Simulation summary

Task: estimate the strained cells' stresses (r2SCAN+rVV10) result for CsZnAs (P63/mmc) (temperature: 300, carriers: electrons, doping: 19).
Answer: AMSET input longitudinal modulus 68 GPa